Q: What does DFT-r2SCAN give for ZnGaPS (R3m, no. 160)?
A: The density is 4.12 g/cm³, the energy above competing phases is 25 meV/atom and the cohesive energy is 3.39 eV/atom.

Q: What does isotropic Eliashberg theory in r²SCAN give for Nb3BN (R-3, no. 148) (spin-orbit: if heavy)?
A: The superconducting temperature by isotropic Eliashberg theory is 6.7 K.

Q: What does r²SCAN+rVV10 give for Ag2MgGeTe4 (I-4, no. 82)?
A: The bulk modulus is 44 GPa.

Q: What does r²SCAN+U give for FeAl3O6 (R3, no. 146)?
A: The volume is 8.9 Å³/atom.

Q: What does Boltzmann equation in PET-MAD, on a structure that the potential relaxed and DFT didn't give for CaCu3O4 (Pm-3n, no. 223) (temperature: 300)?
A: The mean lattice thermal conductivity at 300 K by the Boltzmann equation in a learned potential is 11.51 W/(m K), the lattice thermal conductivity in its best direction at 300 K by the Boltzmann equation in a learned potential is 11.51 W/(m K), the lattice thermal conductivity in its worst direction at 300 K by the Boltzmann equation in a learned potential is 11.51 W/(m K), the ratio of the best direction's lattice thermal conductivity to the worst's at 300 K by the Boltzmann equation in a learned potential is 1.00, the mean lattice thermal conductivity with one isotope of each element at 300 K by the Boltzmann equation in a learned potential is 11.73 W/(m K) and the mean width of the phonons, as a share of their frequency, at 300 K by the Boltzmann equation in a learned potential is 1.31 %.

Q: What does DFT-r2SCAN give for K2NiH4 (I4/mmm) (temperature: 300)?
A: The lattice thermal conductivity along c at 300 K by the Boltzmann equation in r2SCAN is 3.89 W/(m K).

Task: estimate the r²SCAN, intrinsic part, bands filled at 300 K result for TaW2As3 (P-6m2, no. 187).
Answer: spin Hall conductivity in r2SCAN 83 ħ/e S/cm and spin Hall conductivity in r2SCAN with the spin along its own flow 22 ħ/e S/cm

Q: What does DFT-HSE06 give for Cs2Tl8Al10HfGe9O40 (P-4, no. 81)?
A: The volume is 19.1 Å³/atom.

Task: estimate the isotropic Eliashberg theory in r²SCAN result for BaZnGa (P6/mmm, no. 191) (spin-orbit: if heavy).
Answer: superconducting temperature by isotropic Eliashberg theory 1.0 K

Q: What does r²SCAN, over all directions give for BaCd3Sn4P8 (P-4, no. 81)?
A: The electron effective mass is 0.10 m_e.

Task: estimate the DFT-HSE06 result for AgTaO3 (R-3).
Answer: calculated band gap 3.89 eV

Q: What does TASK give for WAs2Te2 (R3m)?
A: The calculated excess of the least direct gap over the band gap in TASK is 0.19 eV.

Task: estimate the DFT-r2SCAN result for the (10-1) surface of Sm2B4O9 (P-1, no. 2) (remark: 4f levels left out).
Answer: ionization potential 7.16 eV

Task: estimate the DFT-r2SCAN result for chalcopyrite LiInS2 (I-42d).
Answer: calculated band gap 2.70 eV
In the lab, LiInS2 (Pna21) shows a band gap of 3.6 eV.

Task: estimate the DFT-HSE06 result for GaAlSb2 (P-4m2) (temperature: 300).
Answer: lattice thermal conductivity in its best direction at 300 K by the Boltzmann equation in HSE06 47.35 W/(m K), mean lattice thermal conductivity with one isotope of each element at 300 K by the Boltzmann equation in HSE06 46.84 W/(m K), share of the heat-carrying phonons' scattering that is by four-phonon collisions at 300 K by the Boltzmann equation in HSE06 19.0 %, free path beyond which half of the heat is carried at 300 K by the Boltzmann equation in HSE06 1256.3 nm, lattice thermal conductivity along a at 300 K by the Boltzmann equation in HSE06 47.35 W/(m K) and lattice thermal conductivity along b at 300 K by the Boltzmann equation in HSE06 47.35 W/(m K)

Task: estimate the the Boltzmann equation for a metal (on r²SCAN's electron-phonon coupling, with PBEsol's spin-orbit correction) result for WTcSiP (Pmm2, no. 25) (spin-orbit: if heavy).
Answer: phonon-limited resistivity at 300 K in r2SCAN, with any correction for spin-orbit coupling 21.87 μΩ cm, phonon-limited resistivity at 300 K along the best direction in r2SCAN, with any correction for spin-orbit coupling 18.97 μΩ cm, ratio of the highest to the lowest resistivity by direction in r2SCAN, with any correction for spin-orbit coupling 1.48, mean free path of electrons at 300 K in r2SCAN, with any correction for spin-orbit coupling 6.7 nm, Drude lifetime of the electrons at 300 K in r2SCAN, with any correction for spin-orbit coupling 10.3 fs and resistivity at 300 K of a square wire 8 nm wide 31.6 μΩ cm